polar orthorhombic HfO2 (space group Pca2₁), (001) film, 0% epitaxial strain
functional: r2SCAN+rVV10
V per cation: 33.10 Å³
average polar anion displacement relative to the fluorite structure: 0.287 Å
σ∥ (mean in-plane stress, tensile positive): 0.0 GPa